With GGA-PBEsol, we obtain for Ba2SnZr3O9 (barium tin zirconium oxide) [P4/mmm] a CBM effective mass of 0.97 m_e.
With r²SCAN, we obtain for the Sr-Mg-Pb compound Sr2MgPb3 [Cm] a mean distance d_avg of the 4 nearest atoms from the Pb site of 3.170 Å.
Calculations on HRhS2 [Pmn21] with rev-vdW-DF2 yield a median of the optical transition energies of 1.851 eV.
With GGA-PBEsol, we obtain for the Yb-Pd-Pt compound YbPd2Pt [P4/mmm] a cell volume per atom of 15.8 Å3/atom.
With GGA-PBEsol, we obtain for Np2Te5 (neptunium telluride) [P42/nmc] ([110] axis strained uniaxially by +1%) a lattice parameter a of 5.945 Å, a unit-cell edge length c of 10.96 Å, a volumetric mass density of 9.538 g/cm³, a nearest-neighbor distance averaged over all atoms of 2.996 Å, a shortest Te nearest-neighbour distance of 2.901 Å and a longest Te bond length in the first coordination shell of 3.382 Å.
With GFN1-xTB (tight binding), we obtain for ordered Sn0.125Ge0.625Si0.25 [Pmm2] a near-Fermi-level density of states (DOS, window half-width ≈ 0.2 eV) of 0.028 states/eV per atom.
Calculations on the Co-Ni-Cu-Al compound Co2NiCuAl4 [Amm2] with r2SCAN+rVV10 yield a cell volume per atom of 11.7 Å3/atom.
Calculations on the Ti-Nb-Pt compound Ti3Nb3Pt2 [R32] with r²SCAN yield a lattice parameter a of 7.197 Å, a unit-cell edge length c of 8.838 Å, a volumetric mass density of 10.21 g/cm³ and a nearest-neighbor distance averaged over all atoms of 2.617 Å.